crystal; space group; theory; result
CaLa₂Ta₂N₆; I4/mmm, no. 139; r²SCAN; "electrons per atom (filled shells, N 2p) 4.1; band centre from the valence band top (filled shells, N 2p) -3.07 eV"
Tl4UO2(CO3)3; C2/c; r²SCAN; "electrons per atom (filled shells, U 5f) 2.5; band centre from the valence band top (filled shells, U 5f) -2.07 eV; electrons per atom (filled shells, C 2p) 1.4; band centre from the valence band top (filled shells, C 2p) -5.88 eV; electrons per atom (filled shells, O 2p) 4.6; band centre from the valence band top (filled shells, O 2p) -3.02 eV"
YMg₂Al₅; I4/mmm, no. 139; r²SCAN; "electrons per atom (filled shells, Y 4d) 2.6; band centre from the Fermi level (filled shells, Y 4d) -2.47 eV; electrons per atom (filled shells, Al 3p) 2.3; band centre from the Fermi level (filled shells, Al 3p) -3.10 eV"
HgAs₂; P2₁/c, no. 14; r²SCAN+rVV10; "electrons per atom (filled shells, Hg 5d) 9.9; band centre from the valence band top (filled shells, Hg 5d) -7.24 eV; electrons per atom (filled shells, As 4s) 1.8; band centre from the valence band top (filled shells, As 4s) -10.96 eV; electrons per atom (filled shells, As 4p) 3.6; band centre from the valence band top (filled shells, As 4p) -3.36 eV"
Zr2Ir3Sn2; R3m; r²SCAN; "electrons per atom (filled shells, Sn 5p) 2.8; band centre from the Fermi level (filled shells, Sn 5p) -4.37 eV"
Sc₃InO; Pm3̄m, no. 221; r²SCAN; "electrons per atom (filled shells, Sc 3d) 1.8; band centre from the Fermi level (filled shells, Sc 3d) -2.18 eV; electrons per atom (filled shells, In 5s) 1.2; band centre from the Fermi level (filled shells, In 5s) -6.60 eV; electrons per atom (filled shells, In 5p) 2.8; band centre from the Fermi level (filled shells, In 5p) -2.47 eV"
lutetium tantalate; P2₁/c, no. 14; r²SCAN; "electrons per atom (filled shells, Lu 5d) 1.1; band centre from the valence band top (filled shells, Lu 5d) -2.74 eV; electrons per atom (filled shells, Lu 4f) 14; band centre from the valence band top (filled shells, Lu 4f) -1.52 eV; electrons per atom (filled shells, Ta 5d) 2.3; band centre from the valence band top (filled shells, Ta 5d) -3.73 eV"
barium dititanate; C2/m, no. 12; r²SCAN; "electrons per atom (filled shells, Ba 5p) 5.9; band centre from the valence band top (filled shells, Ba 5p) -10.34 eV; electrons per atom (filled shells, Ti 3d) 2.0; band centre from the valence band top (filled shells, Ti 3d) -3.22 eV; electrons per atom (filled shells, O 2p) 5.0; band centre from the valence band top (filled shells, O 2p) -2.40 eV"
FrLiS; P4/nmm, no. 129; r²SCAN+rVV10; "electrons per atom (filled shells, S 3p) 5.4; band centre from the valence band top (filled shells, S 3p) -0.86 eV"
CsLiAc₂O₄; Cmcm, no. 63; r²SCAN; "electrons per atom (filled shells, Cs 5p) 5.9; band centre from the valence band top (filled shells, Cs 5p) -7.76 eV; electrons per atom (filled shells, Ac 6d) 1.2; band centre from the valence band top (filled shells, Ac 6d) -1.65 eV; electrons per atom (filled shells, Ac 5f) 0.5; band centre from the valence band top (filled shells, Ac 5f) -1.16 eV"
Pd5AgSi; P4/mmm; r²SCAN; "electrons per atom (filled shells, Pd 4d) 9.4; band centre from the Fermi level (filled shells, Pd 4d) -2.66 eV; electrons per atom (filled shells, Ag 4d) 9.8; band centre from the Fermi level (filled shells, Ag 4d) -4.31 eV; electrons per atom (filled shells, Si 3p) 2.5; band centre from the Fermi level (filled shells, Si 3p) -4.52 eV"
SrCaGeS₄; P2₁/m, no. 11; r²SCAN; "electrons per atom (filled shells, Ge 4s) 1.1; band centre from the valence band top (filled shells, Ge 4s) -10.22 eV; electrons per atom (filled shells, Ge 4p) 2.3; electrons per atom (filled shells, S 3p) 5.0; band centre from the valence band top (filled shells, S 3p) -2.02 eV"
BiHgO2Br; P21/m; r²SCAN+rVV10; "electrons per atom (filled shells, Bi 6s) 1.7; band centre from the valence band top (filled shells, Bi 6s) -8.21 eV; electrons per atom (filled shells, Bi 6p) 1.5; band centre from the valence band top (filled shells, Bi 6p) -3.20 eV; electrons per atom (filled shells, Hg 5d) 9.9; band centre from the valence band top (filled shells, Hg 5d) -5.31 eV"
LiCoPtS₄; Imma, no. 74; r²SCAN; "electrons per atom (filled shells, Co 3d) 7.6; band centre from the valence band top (filled shells, Co 3d) -1.37 eV; electrons per atom (filled shells, Pt 5d) 8.2; band centre from the valence band top (filled shells, Pt 5d) -3.90 eV; electrons per atom (filled shells, S 3p) 4.6; band centre from the valence band top (filled shells, S 3p) -3.19 eV"
Y₆Pd₅Pt; Cmmm, no. 65; r²SCAN; "electrons per atom (filled shells, Y 4d) 2.0; band centre from the Fermi level (filled shells, Y 4d) -2.57 eV; electrons per atom (filled shells, Pd 4d) 9.3; band centre from the Fermi level (filled shells, Pd 4d) -3.41 eV; electrons per atom (filled shells, Pt 5d) 9.0; band centre from the Fermi level (filled shells, Pt 5d) -3.64 eV"
allabogdanite (diiron phosphide); -; r²SCAN; "electrons per atom (filled shells, Fe 3d) 6.9; band centre from the Fermi level (filled shells, Fe 3d) -2.60 eV; electrons per atom (filled shells, P 3p) 3.8; band centre from the Fermi level (filled shells, P 3p) -5.69 eV"
Mg₅AgSn₄; P4/mmm, no. 123; r²SCAN; "electrons per atom (filled shells, Ag 4d) 9.9; band centre from the Fermi level (filled shells, Ag 4d) -5.40 eV; electrons per atom (filled shells, Sn 5s) 1.8; band centre from the Fermi level (filled shells, Sn 5s) -7.20 eV; electrons per atom (filled shells, Sn 5p) 3.3; band centre from the Fermi level (filled shells, Sn 5p) -3.10 eV"
PaReAl₂; P2₁/m, no. 11; r²SCAN; "electrons per atom (filled shells, Al 3p) 1.9; band centre from the Fermi level (filled shells, Al 3p) -3.27 eV"
Rb3NaCo2Br8; P-3m1; r²SCAN+U+rVV10; "electrons per atom (filled shells, Rb 4p) 6.0; band centre from the valence band top (filled shells, Rb 4p) -9.46 eV; electrons per atom (filled shells, Co 3d) 7.3; band centre from the valence band top (filled shells, Co 3d) -2.99 eV; electrons per atom (filled shells, Br 4p) 5.7; band centre from the valence band top (filled shells, Br 4p) -1.30 eV"
Mg₃Au₃Ga₈; Immm, no. 71; r²SCAN; "electrons per atom (filled shells, Au 5d) 9.6; band centre from the Fermi level (filled shells, Au 5d) -5.57 eV; electrons per atom (filled shells, Ga 4s) 1.1; band centre from the Fermi level (filled shells, Ga 4s) -6.90 eV; electrons per atom (filled shells, Ga 4p) 2.5; band centre from the Fermi level (filled shells, Ga 4p) -3.91 eV"
Y2ZrIn; P4/mmm; r²SCAN; "electrons per atom (filled shells, In 5p) 2.6; band centre from the Fermi level (filled shells, In 5p) -1.86 eV"
Ba₂Al₃Si₂; C2/m, no. 12; r²SCAN; "electrons per atom (filled shells, Ba 5p) 6.0; band centre from the Fermi level (filled shells, Ba 5p) -13.63 eV; electrons per atom (filled shells, Al 3p) 2.4; band centre from the Fermi level (filled shells, Al 3p) -3.16 eV; electrons per atom (filled shells, Si 3p) 3.3; band centre from the Fermi level (filled shells, Si 3p) -2.30 eV"
C₁₆H₁₂Cl₃NO₃; P1̄, no. 2; r²SCAN+rVV10; "electrons per atom (filled shells, C 2p) 2.7; band centre from the valence band top (filled shells, C 2p) -4.99 eV; electrons per atom (filled shells, H 1s) 0.7; band centre from the valence band top (filled shells, H 1s) -5.68 eV; electrons per atom (filled shells, O 2p) 4.5; band centre from the valence band top (filled shells, O 2p) -4.05 eV"
Co5Zn2SiB2; P4/mbm; r²SCAN; "electrons per atom (filled shells, B 2p) 2.8; band centre from the Fermi level (filled shells, B 2p) -4.97 eV"